Calculated properties

| Compound | Symmetry | Case | Method | Cell volume per atom [Å^3/atom] |
|---|---|---|---|---|
| tetragonal Ta4Mo3 | I4/mmm | uniaxially strained by -1% along [100] | GGA-PBEsol | 16.4 |